Calculated properties

D023 HfAl₃; PBEsol; average DOS within approximately ±0.2 eV of the Fermi level 0.298 states/eV per atom
SbTiO3 (space group P4mm); PBE; average DOS within approximately ±0.2 eV of the Fermi level 0.296 states/eV per atom; degree of spin polarisation around EF 67.31 %; maximum spin magnetic moment on a single atom 0.793 μ_B
GeSi3C6 (space group Cm); GFN1-xTB (tight binding) (remark: doubtful: it relaxed to a cell whose proportions differ from the given one's by over 8%); average DOS within approximately ±0.2 eV of the Fermi level 0.374 states/eV per atom; VRH shear modulus G 90.03 GPa; Hill-averaged Young's modulus 229.6 GPa
In₂Fe₂CSe (space group P4mm); revTPSS; average DOS within approximately ±0.2 eV of the Fermi level 0.490 states/eV per atom